At the r2SCAN meta-GGA level, Cu2NiGe (space group I4/mmm) shows an interband ε_2 at 3 eV of 8.4 and an interband ε_2 at 5 eV of 8.9.
At the r2SCAN meta-GGA level, BaSr2Mg2In2 (space group R-3m) shows an interband ε_2 at 0.5 eV of 17, an interband ε_2 at 0.75 eV of 19, an interband ε_2 at 1 eV of 23, an interband ε_2 at 1.25 eV of 26, an interband ε_2 at 1.5 eV of 26 and an interband ε_2 at 2 eV of 17.
According to r2SCAN meta-GGA, NbCo4Ni (space group F-43m) has an interband ε_2 at 3 eV of 23 and an interband ε_2 at 5 eV of 7.3.
At the r2SCAN meta-GGA level, Ca3Ag4Si4 (space group Immm) shows an interband ε_2 at 3 eV of 7.3 and an interband ε_2 at 5 eV of 7.4.
According to r2SCAN meta-GGA, HfZrPt (space group P4/mmm) has an interband ε_2 at 0.5 eV of 35, an interband ε_2 at 0.75 eV of 34, an interband ε_2 at 1 eV of 35, an interband ε_2 at 1.25 eV of 29, an interband ε_2 at 1.5 eV of 25 and an interband ε_2 at 2 eV of 31.
According to r2SCAN meta-GGA, NbNi2Ru (space group P4/mmm) has an interband ε_2 at 0.5 eV of 34, an interband ε_2 at 0.75 eV of 35, an interband ε_2 at 1 eV of 41, an interband ε_2 at 1.25 eV of 53, an interband ε_2 at 1.5 eV of 72 and an interband ε_2 at 2 eV of 48.
According to r2SCAN meta-GGA, Ca3GaN (space group Pm-3m) has an interband ε_2 at 0.5 eV of 24, an interband ε_2 at 0.75 eV of 10, an interband ε_2 at 1 eV of 6.4, an interband ε_2 at 1.25 eV of 4.8, an interband ε_2 at 1.5 eV of 4.9 and an interband ε_2 at 2 eV of 4.7.
According to r2SCAN meta-GGA, Y3Mg3RhIr2 (space group P-62m) has an interband ε_2 at 3 eV of 14 and an interband ε_2 at 5 eV of 5.9.
At the r2SCAN meta-GGA level, Au2Zn4Sn (space group P42/mnm) shows an interband ε_2 at 3 eV of 11 and an interband ε_2 at 5 eV of 3.4.
According to r2SCAN meta-GGA, RhBi2 (space group P21/c) has an interband ε_2 at 0.5 eV of 44, an interband ε_2 at 0.75 eV of 42, an interband ε_2 at 1 eV of 36, an interband ε_2 at 1.25 eV of 30, an interband ε_2 at 1.5 eV of 28 and an interband ε_2 at 2 eV of 30.
According to r2SCAN meta-GGA, Zr3NbRu4 (space group Pmmm) has an interband ε_2 at 3 eV of 23 and an interband ε_2 at 5 eV of 15.
At the r2SCAN meta-GGA level, Mg4PtZn3 (space group P4/mmm) shows an interband ε_2 at 3 eV of 6.1 and an interband ε_2 at 5 eV of 2.3.